Computed values

gaseous GeS2, name: germanium disulfide by CCSD(T)//ωB97X-D3(BJ) (remark: not checked against measurements) -> adiabatic IP 9.99 eV, electron affinity (vertical) 0.62 eV, EA (adiabatic) 1.96 eV, E(neutral) − E(anion) at the anion's equilibrium geometry 2.76 eV
RhF4* dissociation to RhF3* + F* at the (111) surface of rhodium by rev-vdW-DF2 (remark: this method puts whole depositions too far uphill) -> reaction energy for separately adsorbed reactants and products 0.14 eV
AlN in P63mc, threading edge (a-type) dislocation, Burgers vector 1/3⟨11-20⟩, line along [0001], glide plane (1-100), core structure: open 10 ring, dipole array with cores 18 Å apart by HSE06 on r²SCAN geometries (remark: not checked against measurements) -> E_core + Eel per unit length of dislocation 2.800 eV/Å
[SrF(OH)(H2O)6] (solvent: water), distorted dodecahedral, singlet by B3LYP-D4/C-PCM with no outer waters -> max. harmonic vib. freq. 3846 1/cm
cubic BN, Sb at the B position (Sb(B)), charge +2 by r²SCAN -> Sb off-centering distance d_off 0.00 Å
dissociation of adsorbed N2H4 into adsorbed NH2NH and H on Mo(110) with 1.1 preadsorbed ethylbenzene molecules per nm², 1.75 nm² cell, PhEt: ethylbenzene by harmonic transition-state theory on RPBE//rev-vdW-DF2 -> log10(k1/s⁻¹), forward step, T = 200 °C 8.1, log10(k1/s⁻¹), forward step, T = 300 °C 8.9, log10(k1/s⁻¹), forward step, T = 400 °C 9.5, lg(k_rev/s⁻¹) at 300 °C, site-normalised, unit coverages -2.1
2H-MoS2 in P63/mmc, no. 194, Au at an interstitial site (Au(i)) by r²SCAN+rVV10 (remark: this charge state isn't settled) -> gold Bader net charge at a total defect charge of -1 0.18 e
RuAl in Pm-3m, free-standing 2.95 nm thick (110) film, 14 atomic layers, with 7.9 O atoms/nm² adsorbed in an ordered layer on the top face by RPBE on rescaled r²SCAN geometries (remark: functionals differ widely on its moments) -> Fermi-level DOS normalized per conductor atom 0.874 states/(eV atom)
gas-phase reaction Al(dmap)I2 → Al(CH3)I2 + CH3N(CH3)CH2CHO, dmap: 1-dimethylamino-2-propoxide by r²SCAN-D4//PBE0-D3(BJ) (remark: the same calculation in ωB97M-V missed its lab check on main-group barriers; the saddle lies below the separated products) -> activation enthalpy ΔH‡ at 298 K, one step 265.8 kJ mol⁻¹
monoclinic HfO2, Al at the Hf position (Al(Hf)), charge 0, spin 1/2, about C1 symmetry, nucleus: Hf with 7 O at 2.03 to 2.29 Å, 2.29 Å from the atom with the most spin by DD-PBE0 on HSE06 geometries (remark: a lower, rearranged state exists) -> site spin magnetisation (Voronoi-cell integration) -0.009 electrons
elementary step CCHCHCCCH2CH2CO* + * → CCH2CH2CO* + CCHCHC* on Ru(0001) by r²SCAN+rVV10//rev-vdW-DF2 (remark: not checked against measurements) -> reaction energy for separately adsorbed reactants and products -0.73 eV
clean NiSi(010) surface (indexed in Pnma with b as the shortest axis), F atom (in CF; bonded to C) of reacted CF2 (split into CF (on Ni and Si) and F (on Si)), coverage 0.89 per nm² by r²SCAN ΔSCF on r²SCAN+rVV10 geometries (remark: its lab check passed, but had no case like this; the thin slab distorts; the surface is metastable, as it has a lower form; other products may be lower) -> F 1s core-level binding energy (CLBE, Fermi-level reference, aligned to one measured peak) 685.06 eV
the gas-phase dissociative electron attachment e⁻ + V(O)H → VO + H⁻ by r²SCAN-D4//ωB97X-D3(BJ) (remark: not checked against measurements) -> 0 K thermochemical threshold energy 1.72 eV
Ti-doped monoclinic Hf0.5Zr0.5O2 (P21/c) with 6.25% of cation sites substituted, stress-free, one quasi-random Hf15Zr15Ti2O64 cell by r²SCAN+rVV10 (remark: not checked against measurements) -> smallest of the three pseudocubic lattice parameters 5.091 Å, intermediate pseudo-cubic cell parameter 5.188 Å, longest pseudocubic lattice parameter 5.266 Å
gas-phase dissociative ionization e⁻ + NbO(OMe) → Nb(OMe)⁺ + O + 2 e⁻ by PBE0-D3(BJ)//ωB97X-D3(BJ) (remark: not checked against measurements) -> 0 K thermochemical threshold energy 13.44 eV
proton dissociation step [Ru(C2H8N2)(H2O)4]^3+ <=> [Ru(C2H8N2)(OH)(H2O)3]^2+ + H^+ in water, ligand, in any protonation state: ethylenediamine by ωB97M-V/SMD//B3LYP-D4 with no outer waters and a literature proton hydration energy (remark: this method missed its lab check; the method's mean absolute error on like measurements is 4.1 log units) -> pK_a at 25 °C -5.0, ΔG° of reaction at 25 °C -28.3 kJ mol⁻¹
gas-phase reaction e + GaH → Ga⁺ + H + 2e by r²SCAN-D4//ωB97X-D3(BJ) (remark: not checked against measurements) -> 0 K thermochemical threshold energy 8.90 eV
monoclinic InGaZnO4 in P2/m, no. 10, Mg–Zn defect pair (Mg(Zn)–Zn(Ga)), Ga and Zn ordered in rows, charge 0, spin 1/2, about C1 symmetry by DD-PBE0 on HSE06 geometries -> spin population summed over all Ga atoms -0.01 electrons, spin population summed over all In atoms 0.00 electrons, spin population summed over all Mg atoms -0.01 electrons, spin population summed over all O atoms 1.01 electrons, spin population summed over all Zn atoms 0.01 electrons
amorphous In-Ga-Zn oxide (In:Ga:Zn = 3:1:2), O atom (bonded to 3 In and 1 Ga; 3.81 Å from the defect) at interstitial H (charge +1; as a hydroxyl; nearest metals In at 2.6 Å, In at 2.6 Å, In at 2.7 Å, Ga at 2.8 Å and Ga at 2.9 Å) by HSE06 on r²SCAN geometries (remark: such values missed their lab check; a learned potential made the glass) -> oxygen-17 quadrupolar coupling C_Q -3.54 MHz
CO2/Ge(100)-(2×1)-Cl (one Cl bonded to each dimer atom), coverage 0.78 per nm², intact by HSE06-D3//r²SCAN+rVV10 (remark: not checked against measurements) -> adsorption energy E_ads (negative = exothermic) -0.24 eV
MoSi2(10-11) surface reaction CH3CHCH* → CH3CCH* + H* (hexagonal crystal structure, Si-terminated slab) by harmonic transition-state theory on rev-vdW-DF2 (remark: this method missed its lab check on barriers) -> log10(k1/s⁻¹), forward step, T = 200 °C 6.5, log10(k1/s⁻¹), forward step, T = 300 °C 7.6, log10(k1/s⁻¹), forward step, T = 400 °C 8.3, lg(k_rev/s⁻¹) at 300 °C, site-normalised, unit coverages 5.2
amorphous indium gallium zinc oxide with an atomic ratio of In:Ga:Zn = 1:3:6, O atom (bonded to 1 In, 1 Ga and 2 Zn; 2.26 Å from the defect) at an O vacancy (charge 0; the missing O was bonded to 1 Ga and 3 Zn; nearest metals Zn at 2.1 Å, Zn at 2.1 Å, Zn at 2.5 Å, Ga at 2.6 Å and Ga at 3.1 Å) by r²SCAN (remark: not checked against measurements; a learned potential made the glass; with the core hole its sign may differ) -> initial-state O 1s core-level binding energy shift relative to the O average in the defect-free film 0.57 eV, O 1s BE shift (initial state only, same atom, defective minus pristine) 0.20 eV
elementary step *SiIOC(CH3)(CHC(CH3)(O)) → *SiOC(CH3)(CHC(CH3)(O)) + *I on the Si termination of IrSi(011) (cell axes b < a < c) by harmonic transition-state theory on r²SCAN+rVV10//rev-vdW-DF2 (remark: the same calculation in rev-vdW-DF2 missed its lab check on barriers) -> log10(k1/s⁻¹), forward step, T = 200 °C 2.7, log10(k1/s⁻¹), forward step, T = 300 °C 4.4, log10(k1/s⁻¹), forward step, T = 400 °C 5.6, lg(k_rev/s⁻¹) at 300 °C, site-normalised, unit coverages 8.3
TaF4(ads) on TaSi2(10-12) with Si termination by rev-vdW-DF2 (remark: this method missed its lab check) -> E_ads (negative if bound) -2.35 eV, energy of formation from Ta(s), HF(g) and H2(g) -5.23 eV
non-crystalline In-Zn oxide of metal composition In:Zn = 1:5, O atom (bonded to 4 Zn at 1.92 to 2.12 Å) (the lower in coupling of 2 such), defect-free, quenched sample 1 by LAK on r²SCAN geometries (remark: such values missed their lab check; a learned potential made the glass) -> oxygen-17 quadrupolar coupling C_Q -1.59 MHz
defect complex of an oxygen vacancy and an added nitrogen atom near the a-Al2O3/a-SiO2 heterointerface, 1.2 Å into the amorphous Al2O3 from interface 1 by HSE06 (remark: one site in one model; a nearby site is lower; a lower state of another sort isn't counted; includes a wider rearrangement of the stack; a lower structure may be missing; not checked against measurements) -> defect passivation energy, N2 molecule reference, mid-gap Fermi level of amorphous Al2O3 (negative = energy released) 0.05 eV, energy change on passivation from NH3, evolving 3/2 H2, with the Fermi level at midgap of amorphous Al2O3 (exothermic < 0) 1.16 eV
gas-phase reaction BiH2(iPr) → BiH2 + iPr by ωB97M-V//PBE0-D3(BJ) (remark: not checked against measurements) -> ΔH_diss(298 K) of the bond 175.9 kJ mol⁻¹, ΔrG (298 K, 1 bar) 124 kJ mol⁻¹, ΔrG (500 K, 1 bar) 88 kJ mol⁻¹, ΔrG (700 K, 1 bar) 54 kJ mol⁻¹
cubic RuSi in Pm-3m, no. 221, hydrogen trapped by the silicon vacancy, H next to 2 Ru and 2 Si by r²SCAN+rVV10 on rescaled r²SCAN geometries (remark: not checked against measurements) -> binding energy of interstitial hydrogen to the vacancy excluding ZPE (positive for attraction) 1.28 eV, vacancy trap binding energy for the hydrogen interstitial (attraction positive, r2SCAN ZPVE included) 1.33 eV
Cl⁻ + CoCl(PH3)⁺ ion-pair channel of gas-phase CoCl2(PH3) under electron impact by ωB97M-V//ωB97X-D3(BJ) (remark: not checked against measurements) -> 0 K thermochemical threshold energy 7.54 eV
clean copper (111) surface, inhibitor layer of pivalic acid (bound by tBuCOOH → C5H9O2* + ½ H2), 1.48 nm² cell by r²SCAN+rVV10 (remark: this method missed its lab check on layers' densities and losses) -> coverage-dependent reaction energy per added molecule (0 to 0.7 molecules per nm²) -0.93 eV, coverage-dependent reaction energy per added molecule (0.7 to 1.3 molecules per nm²) -1.02 eV, coverage-dependent reaction energy per added molecule (1.3 to 2 molecules per nm²) -1.09 eV, coverage-dependent reaction energy per added molecule (2 to 2.7 molecules per nm²) -1.16 eV, coverage-dependent reaction energy per added molecule (2.7 to 3.4 molecules per nm²) -0.79 eV, coverage-dependent reaction energy per added molecule (3.4 to 4 molecules per nm²) 0.16 eV
electron-impact dissociative attachment of SiBr2 gas forming SiBr and Br⁻ by r²SCAN-D4//ωB97X-D3(BJ) (remark: not checked against measurements) -> 0 K thermochemical threshold energy 0.40 eV
bare hexagonal La2O3(0001), reaction HfCl4 → HfCl3* + Cl* (dissociative adsorption), 1.20 nm² cell by transition-state theory on ωB97M-V//r²SCAN+rVV10 (remark: r2SCAN+rVV10 missed its lab check on barriers; a lower path may exist; the saddle may be that of another motion) -> log k (base 10, s⁻¹) referenced to the adsorbed state, T = 100 °C 1.4, log k (base 10, s⁻¹) referenced to the adsorbed state, T = 200 °C 3.7, log k (base 10, s⁻¹) referenced to the adsorbed state, T = 300 °C 5.2, log k (base 10, s⁻¹) referenced to the adsorbed state, T = 400 °C 6.3